Calculated properties

doubly H-occupied O vacancy in low-density a-InGaZnO₄, ρ = 5.24 g cm⁻³ (mean across sites) was studied in DD-PBE0 + transition-state theory with r²SCAN prefactors (remark: a learned potential made the glass; not checked against measurements), where its log10 of the lowest-barrier hop's rate per second (charge 0, from two H on metals to H2, at 100 °C) equals -5.9, its log10 of the lowest-barrier hop's rate per second (charge 0, from two H on metals to H2, at 250 °C) equals -0.5 and its log10 of the lowest-barrier hop's rate per second (charge 0, from two H on metals to H2, at 400 °C) equals 2.6.